Simulation summary

revPBE+D3(BJ) run on (110) rock-salt indium mononitride surface (space group Fm-3m, no. 225), thickness t = 4.9 Å finished: electronic density of states near the Fermi level (within about 0.2 eV) = 0.367 states/eV per atom
PBE run on (11-20) NbHfCN surface (space group R3m, no. 160), thickness t = 6.3 Å finished: electronic density of states near the Fermi level (within about 0.2 eV) = 0.422 states/eV per atom
PBEsol+D3 run on (11-20) Sn2CuAu surface (space group P-3m1, no. 164), thickness t = 8.5 Å finished: electronic density of states near the Fermi level (within about 0.2 eV) = 0.433 states/eV per atom
revPBE run on CuPt-ordered Ga2AsSb (space group R3m) (remark: doubtful) finished: electronic density of states near the Fermi level (within about 0.2 eV) = 0.018 states/eV per atom
PBE run on TiC, (001) film, about 11 Å thick, with Zr for the outermost Ti finished: electronic density of states near the Fermi level (within about 0.2 eV) = 0.220 states/eV per atom
PBE run on (010) PtRu2 surface (space group Immm, no. 71), thickness t = 5.7 Å finished: electronic density of states near the Fermi level (within about 0.2 eV) = 1.469 states/eV per atom
PBE run on B2 CoHf finished: electronic density of states near the Fermi level (within about 0.2 eV) = 0.757 states/eV per atom, Fermi-surface average of vF = 4.000 10⁵ m/s, highest spin magnetic moment among all atomic sites = 1.028 μ_B
LDA run on Sn2SSe2Te (space group Pm, no. 6), nanosheet, 2 ML finished: electronic density of states near the Fermi level (within about 0.2 eV) = 0.137 states/eV per atom
r2SCAN run on PtHgPb4 (space group I422), (100) surface, 7.6 Å film finished: electronic density of states near the Fermi level (within about 0.2 eV) = 0.470 states/eV per atom
PBE run on FePd3 (space group Pmmn, no. 59) finished: electronic density of states near the Fermi level (within about 0.2 eV) = 0.631 states/eV per atom, near-EF spin polarization = -46.71 %, highest spin magnetic moment among all atomic sites = 3.339 μ_B [measured: FePd3 (Cu3Au type, Pm-3m): ordered moment 3.1 μB (for Fe, atomically ordered, neutron diffraction)]
LDA run on (110) FeMnB8 surface (space group P2/m, no. 10), thickness t = 10.0 Å (remark: doubtful) finished: electronic density of states near the Fermi level (within about 0.2 eV) = 0.260 states/eV per atom
optB88-vdW run on Pt2Mo, (001) surface slab, ca. 12 Å thick, outermost platinum exchanged for palladium finished: electronic density of states near the Fermi level (within about 0.2 eV) = 0.926 states/eV per atom